First-principles data

FeSb$_2$ (space group Pnnm); r2SCAN; spin contribution to the total magnetic moment with SOC: 0.42 μB per formula unit
EuCO3 (space group Pnma); r2SCAN; linear pressure coefficient of E$_g$: -61.1 meV/GPa; calculated band gap volume deformation potential: 3.85 eV; calculated volume deformation potential of the minimum direct band gap: 3.85 eV; d ln μ/d ln V of the magnetic moment μ: 0.00; bulk modulus under hydrostatic loading: 63.0 GPa
Ag$_2$Ca$_2$Si (space group Immm); r2SCAN; reflectivity (450 nm): 55 %; reflectivity (550 nm): 60 %; reflectivity (633 nm): 62 %; reflectivity (650 nm): 61 %
Ba2CaSb2 (space group P21/c); r2SCAN+rVV10; average Bader charge of Ba: 1.31 e; average Bader charge of Ca: 1.34 e; average Bader charge of Sb: -1.98 e
LiPrSn (space group P63mc); r2SCAN; volume-specific absorption cross-section σ$_{abs}$/V of a small sphere in H₂O (400–700 nm): 18 μm²/μm³; volume-specific absorption cross-section σ$_{abs}$/V of a small sphere in H₂O (700–1350 nm): 5.4 μm²/μm³
VZr (space group P4/nmm); r2SCAN; number of electrons in occupied 4d states per Zr atom: 3.1; occupied Zr 4d band center relative to the Fermi level: -1.45 eV; number of electrons in occupied 3d states per V atom: 3.9; occupied V 3d band center relative to the Fermi level: -1.35 eV
FeSr$_2$O$_3$S (space group P4/nmm); r2SCAN; nearest-neighbour bond length d(Fe–O): 1.88 angstrom; nearest-neighbour bond length d(Fe–S): 2.44 angstrom; nearest-neighbour bond length d(Sr–O): 2.47 angstrom
Mn$_2$SrSb$_2$ (space group P-3m1), 121Sb nuclear gamma resonance (NGR) spectrum; r2SCAN+rVV10; Sb IS vs. InSb: 1.63 mm/s; antimony nuclear quadrupole coupling e²Qq: 0.73 mm/s; electric field gradient (EFG) V$_{zz}$ at antimony nuclei: -1.67 ×10²¹ V/m²; η$_Q$(Sb): 0.00